V2Cr2MgSe8 (Imm2) by DFT (r2SCAN) → TDDFT absorption depth at 30.4 nm 132.5 nm, TDDFT absorption depth at 58.4 nm 17.4 nm, reflectivity at 30.4 nm (TDDFT) 0.09 %, reflectivity at 58.4 nm (TDDFT) 9.8 %